We ran HSE on Co on Y's site in cubic Y2O3 in Ia-3 (charge -2, spin 1, on the Y site with 6 O at a mean 2.28 Å, about C1 symmetry, nucleus: O with 1 Co at 2.01 Å and 3 Y at 2.23 to 2.30 Å, 2.01 Å from the atom with the most spin) and found that its smallest-magnitude principal value of the ¹⁷O hyperfine tensor is -1.32 MHz, its oxygen-17 hyperfine interaction tensor eigenvalue with the middle absolute value is -3.98 MHz, its largest-magnitude principal value of the ¹⁷O hyperfine tensor is -5.88 MHz and its core spin-polarisation contribution to A_iso(¹⁷O) is 0.93 MHz.
When the N(O)–Si(Zr) pair in monoclinic ZrO2 (charge +2, spin 1/2, on the O site with 3 Zr at a mean 2.09 Å, about C1 symmetry, nucleus: O with 3 Zr at 2.05 to 2.13 Å, 2.66 Å from the atom with the most spin) is calculated with HSE, the smallest-magnitude principal value of the ¹⁷O hyperfine tensor is -9.74 MHz, the oxygen-17 hyperfine interaction tensor eigenvalue with the middle absolute value is -9.80 MHz, the largest-magnitude principal value of the ¹⁷O hyperfine tensor is -19.1 MHz and the core spin-polarisation contribution to A_iso(¹⁷O) is 2.12 MHz.
When Hf on Al's site next to a vacancy of O in α-Al2O3 in R-3c (charge 0, spin 1/2, about C1 symmetry, nucleus: O with 4 Al at 1.85 to 2.02 Å, 3.27 Å from the atom with the most spin) is calculated with HSE, the smallest-magnitude principal value of the ¹⁷O hyperfine tensor is -24.7 MHz, the oxygen-17 hyperfine interaction tensor eigenvalue with the middle absolute value is -24.8 MHz, the largest-magnitude principal value of the ¹⁷O hyperfine tensor is -39.6 MHz and the core spin-polarisation contribution to A_iso(¹⁷O) is 3.55 MHz.
We ran HSE on Al on Si's site next to interstitial Na in α-quartz SiO2 in P3221 (charge +1, spin 1/2, about C1 symmetry, nucleus: O with 2 Si at 1.61 to 1.62 Å, 4.97 Å from the atom with the most spin) (remark: HSE06, which gave the structure, may spread the hole too far) and found that its smallest-magnitude principal value of the ¹⁷O hyperfine tensor is -1.72 MHz, its oxygen-17 hyperfine interaction tensor eigenvalue with the middle absolute value is -1.89 MHz, its largest-magnitude principal value of the ¹⁷O hyperfine tensor is -7.53 MHz and its core spin-polarisation contribution to A_iso(¹⁷O) is 1.48 MHz.
We ran HSE on the F(O)–V(Mg) pair in cubic MgO in Fm-3m, #225 (charge +2, spin 3/2, about C2v symmetry, nucleus: O with 5 Mg at 2.06 to 2.08 Å, 3.01 Å from the atom with the most spin, mean of 2 alike) (remark: HSE06, which gave the structure, may spread the hole too far) and found that its smallest-magnitude principal value of the ¹⁷O hyperfine tensor is -0.46 MHz, its oxygen-17 hyperfine interaction tensor eigenvalue with the middle absolute value is 2.14 MHz, its largest-magnitude principal value of the ¹⁷O hyperfine tensor is -21.2 MHz and its core spin-polarisation contribution to A_iso(¹⁷O) is 7.94 MHz.
We ran HSE on Fe on Ga's site next to Zn on Ga's site in beta-Ga2O3 in C2/m (charge +1, spin 3/2, on the Ga site with 4 O at a mean 1.84 Å and the Ga site with 6 O at a mean 2.00 Å, about C1 symmetry, nucleus: O with 1 Fe at 1.72 Å, 1 Zn at 2.07 Å and 1 Ga at 2.10 Å, 1.72 Å from the atom with the most spin) (remark: the ground state is unsure) and found that its smallest-magnitude principal value of the ¹⁷O hyperfine tensor is 14.8 MHz, its oxygen-17 hyperfine interaction tensor eigenvalue with the middle absolute value is -15.2 MHz, its largest-magnitude principal value of the ¹⁷O hyperfine tensor is -36.5 MHz and its core spin-polarisation contribution to A_iso(¹⁷O) is 10.9 MHz.
We ran HSE on the S(O)–Ti(Hf) pair in monoclinic HfO2 (charge -1, spin 1/2, on the O site with 3 Hf at a mean 2.08 Å, about C1 symmetry, nucleus: O with 1 Ti at 1.91 Å and 2 Hf at 2.03 to 2.12 Å, 1.91 Å from the atom with the most spin) and found that its smallest-magnitude principal value of the ¹⁷O hyperfine tensor is 4.30 MHz, its oxygen-17 hyperfine interaction tensor eigenvalue with the middle absolute value is 4.92 MHz, its largest-magnitude principal value of the ¹⁷O hyperfine tensor is 5.65 MHz and its core spin-polarisation contribution to A_iso(¹⁷O) is -1.61 MHz.
When the F(O)–Y(Ge) pair in alpha-quartz GeO2 in P3_121, #152 (charge +1, spin 1/2, about C1 symmetry, nucleus: O with 1 Ge at 1.71 Å and 1 Y at 2.05 Å, 2.85 Å from the atom with the most spin) is calculated with HSE, the smallest-magnitude principal value of the ¹⁷O hyperfine tensor is -3.09 MHz, the oxygen-17 hyperfine interaction tensor eigenvalue with the middle absolute value is -3.22 MHz, the largest-magnitude principal value of the ¹⁷O hyperfine tensor is -20.9 MHz and the core spin-polarisation contribution to A_iso(¹⁷O) is 4.78 MHz.
When the C(O)–Ti(Hf) pair in HfZrO4 in Pc, #7 (polar orthorhombic phase, Hf and Zr in alternate (001) planes, charge -1, spin 1/2, on the O site with 2 Hf and 1 Zr at a mean 2.11 Å, about C1 symmetry, nucleus: O with 2 Hf at 2.04 to 2.15 Å and 1 Zr at 2.15 Å, 2.72 Å from the atom with the most spin) is calculated with HSE (remark: this charge is never the stable one), the smallest-magnitude principal value of the ¹⁷O hyperfine tensor is -11.5 MHz, the oxygen-17 hyperfine interaction tensor eigenvalue with the middle absolute value is -11.5 MHz, the largest-magnitude principal value of the ¹⁷O hyperfine tensor is -30.6 MHz and the core spin-polarisation contribution to A_iso(¹⁷O) is 5.03 MHz.
When the Zn(In)–Zn(In) pair in bixbyite In2O3 in Ia-3, #206 (charge -1, spin 1/2, on the In site with 6 O at a mean 2.18 Å and the In site with 6 O at a mean 2.19 Å, about C1 symmetry, nucleus: O with 1 Zn at 2.07 Å and 2 In at 2.25 Å, with the most spin) is calculated with HSE (remark: this charge is never the stable one), the smallest-magnitude principal value of the ¹⁷O hyperfine tensor is 73.6 MHz, the oxygen-17 hyperfine interaction tensor eigenvalue with the middle absolute value is 74.0 MHz, the largest-magnitude principal value of the ¹⁷O hyperfine tensor is -261 MHz and the core spin-polarisation contribution to A_iso(¹⁷O) is 97.3 MHz.
When the Rh(Ti) defect in rutile TiO2 (charge +1, spin 1, about Cs symmetry, nucleus: O with 1 Rh at 1.96 Å and 2 Ti at 1.96 to 2.00 Å, 1.96 Å from the atom with the most spin, mean of 4 alike) is calculated with HSE, the smallest-magnitude principal value of the ¹⁷O hyperfine tensor is 2.72 MHz, the oxygen-17 hyperfine interaction tensor eigenvalue with the middle absolute value is 4.12 MHz, the largest-magnitude principal value of the ¹⁷O hyperfine tensor is -20.4 MHz and the core spin-polarisation contribution to A_iso(¹⁷O) is 5.62 MHz.
When the La(Hf)–La(Hf) pair in tetragonal HfSiO4 in I4_1/amd, #141 (charge -1, spin 1/2, about C2h symmetry, nucleus: O with 1 Si at 1.62 Å and 2 Hf at 2.06 to 2.33 Å, 6.27 Å from the atom with the most spin, mean of 2 alike) is calculated with HSE, the smallest-magnitude principal value of the ¹⁷O hyperfine tensor is 0.48 MHz, the oxygen-17 hyperfine interaction tensor eigenvalue with the middle absolute value is 0.57 MHz, the largest-magnitude principal value of the ¹⁷O hyperfine tensor is -9.47 MHz and the core spin-polarisation contribution to A_iso(¹⁷O) is 2.79 MHz.
When the Al(La)–Y(La) pair in hexagonal La2O3 in P-3m1, #164 (charge -1, spin 1/2, about Cs symmetry, nucleus: O with 1 Y at 2.20 Å and 3 La at 2.34 to 2.43 Å, 2.2 Å from the atom with the most spin, mean of 2 alike) is calculated with HSE, the smallest-magnitude principal value of the ¹⁷O hyperfine tensor is 0.71 MHz, the oxygen-17 hyperfine interaction tensor eigenvalue with the middle absolute value is 0.84 MHz, the largest-magnitude principal value of the ¹⁷O hyperfine tensor is -12.1 MHz and the core spin-polarisation contribution to A_iso(¹⁷O) is 3.12 MHz.